Calculated properties

With HSE06 hybrid DFT, we obtain for orthorhombic BaLi2Si in Pmmn a calculated E_gap of 0.00 eV.
With HSE06 hybrid DFT, we obtain for KZnAsCl6 in P312 a calculated E_gap of 4.41 eV.
Calculations on Rb3Cu2ZnF9 in P-3m1 with HSE06 hybrid DFT yield a calculated E_gap of 3.22 eV.
With HSE06 hybrid DFT, we obtain for Cs2U2NpSe6 in C2/m a calculated E_gap of 0.44 eV.
With HSE06 hybrid DFT, we obtain for tetragonal Cs4US8C8N8 in P4/n a calculated E_gap of 2.94 eV.
Calculations on orthorhombic Nb6NaO15F in Amm2 with HSE06 hybrid DFT yield a calculated E_gap of 3.02 eV.
With HSE06 hybrid DFT, we obtain for tetragonal InScAg2S4 in I-4 a calculated E_gap of 2.61 eV.
With HSE06 hybrid DFT, we obtain for orthorhombic TiKCs2F6 in Immm a calculated E_gap of 3.26 eV.
With r2SCAN+rVV10, we obtain for monoclinic InK3Se3 in C2/m a calculated E_gap of 2.38 eV.
With HSE06 hybrid DFT, we obtain for Ga3Na4Ge3O12I sodalite a calculated E_gap of 4.27 eV.
With r2SCAN+rVV10, we obtain for Ca2La3Bi3 in P63/mcm a calculated E_gap of 0.00 eV.
With r2SCAN+rVV10, we obtain for monoclinic GdTl2P2S7 in C2/m a calculated E_gap of 2.31 eV.
Calculations on monoclinic In3K2CsBr6 in C2/m with r2SCAN+rVV10 yield a calculated E_gap of 2.63 eV.
With HSE06 hybrid DFT, we obtain for tetragonal PbCaSe2 in P4/mmm a calculated E_gap of 1.02 eV.
Calculations on monoclinic C12H12N4 in P2_1/c with HSE06 hybrid DFT yield a calculated E_gap of 3.75 eV.
With HSE06 hybrid DFT, we obtain for orthorhombic Cs5IBr4 in Immm a calculated E_gap of 5.01 eV.
Calculations on Ba2SiP4 in Pnma with r2SCAN+rVV10 yield a calculated E_gap of 1.35 eV.
Calculations on rhombohedral GdNaTeS in R3m with HSE06 hybrid DFT yield a calculated E_gap of 1.90 eV.
Calculations on RbFe3(SeO4)2(OH)6 in R-3m with HSE06 hybrid DFT yield a calculated E_gap of 3.29 eV.
Calculations on Rb2LiSbF6 in Fm-3m with HSE06 hybrid DFT yield a calculated E_gap of 5.45 eV.
With HSE06 hybrid DFT, we obtain for glaserite-type MoTl2O4 a calculated E_gap of 4.07 eV.
With HSE06 hybrid DFT, we obtain for tetragonal CaKCsCl4 in I4mm a calculated E_gap of 6.30 eV.
With HSE06 hybrid DFT, we obtain for monoclinic GeTa2O6 in Cc a calculated E_gap of 3.33 eV.
Calculations on triclinic PdH2I4 in P-1 with HSE06 hybrid DFT yield a calculated E_gap of 1.70 eV.
Calculations on tetragonal RuMoMg2 in P4mm with r2SCAN meta-GGA yield a calculated E_gap of 0.00 eV.
With HSE06 hybrid DFT, we obtain for monoclinic BiAg5O5 in C2/m a calculated E_gap of 0.00 eV.
With HSE06 hybrid DFT, we obtain for orthorhombic NbLa3O4Se2F2 in Pnma a calculated E_gap of 2.66 eV.
Calculations on cubic GaZnAuAg in F-43m with r2SCAN meta-GGA yield a calculated E_gap of 0.00 eV.
Calculations on monoclinic MnZnAs2O7 in P2_1/c with r2SCAN+U yield a calculated E_gap of 2.02 eV.
With HSE06 hybrid DFT, we obtain for rhombohedral TaMn3Na3Se8 in R-3m a calculated E_gap of 0.00 eV.
With HSE06 hybrid DFT, we obtain for yavapaiite (KFeS2O8) a calculated E_gap of 3.67 eV.
With HSE06 hybrid DFT, we obtain for Tl2ZrBr5F in I4mm a calculated E_gap of 3.38 eV.